Simulation summary

1. Y6P3As2Bi (C2/m): DFT-PBEsol density of states within about 0.4 eV of the Fermi level 0.155 states/eV per atom
2. A15 PtMo3 (Pm-3n): HSE03 density of states within about 0.2 eV of the Fermi level 0.723 states/eV per atom